At the HSE06 with spin–orbit coupling level, electrons in TlHPO3 (P21/c) shows a highest power factor over relaxation time (300 K) of 13 ×10¹⁰ W/(m K² s), a highest power factor over relaxation time (600 K) of 29 ×10¹⁰ W/(m K² s) and a highest power factor over relaxation time (900 K) of 45 ×10¹⁰ W/(m K² s).